First-principles data

| crystal | space group | case | theory | result |
|---|---|---|---|---|
| PoS₂Sn₆Te₃ | No. 12 | - | r²SCAN | cell parameter a 7.560 angstrom; length of lattice vector b 13.48 angstrom; c-axis lattice parameter 7.610 angstrom; density ρ 6.247 g/cc; average nearest-neighbour interatomic distance 2.944 angstrom; ∠(a, c) of the conventional cell 110.3 degrees |
| Zr4NiSi4 | C2/m | - | r²SCAN | cell parameter a 9.851 angstrom; length of lattice vector b 3.735 angstrom; c-axis lattice parameter 8.628 angstrom; density ρ 5.921 g/cc; average nearest-neighbour interatomic distance 2.527 angstrom; ∠(a, c) of the conventional cell 108.8 degrees |
| CLu₄S₃ | No. 65 | - | r²SCAN | cell parameter a 7.573 angstrom; length of lattice vector b 10.60 angstrom; c-axis lattice parameter 3.693 angstrom; density ρ 9.057 g/cc; average nearest-neighbour interatomic distance 2.546 angstrom |
| Mo₂Se₃Te₅Ti₂ | No. 8 | under 8 GPa | r2SCAN+rVV10 | cell parameter a 26.08 angstrom; length of lattice vector b 3.366 angstrom; c-axis lattice parameter 6.001 angstrom; density ρ 7.519 g/cc; average nearest-neighbour interatomic distance 2.578 angstrom; mean Ti-site bond distance (CN = 6) 2.646 angstrom |
| Ba₂MnS₆U | No. 225 | - | GGA-PBEsol | cell parameter a 9.828 angstrom; density ρ 5.318 g/cc; average nearest-neighbour interatomic distance 2.623 angstrom |
| Mo₂NbTaW₄ | No. 115 | - | r²SCAN | cell parameter a 4.516 angstrom; c-axis lattice parameter 6.389 angstrom; density ρ 15.31 g/cc; average nearest-neighbour interatomic distance 2.765 angstrom |
| ZnSnP14 | Pnma | -1.5% uniaxial strain along [010] | HSE06 | cell parameter a 13.02 angstrom; length of lattice vector b 9.649 angstrom; c-axis lattice parameter 10.75 angstrom; density ρ 3.039 g/cc; average nearest-neighbour interatomic distance 2.231 angstrom; min. Zn–1NN distance 2.433 angstrom |
| In₅LaRe | No. 123 | - | GGA-PBEsol | cell parameter a 4.734 angstrom; c-axis lattice parameter 7.510 angstrom; density ρ 8.873 g/cc; average nearest-neighbour interatomic distance 2.926 angstrom |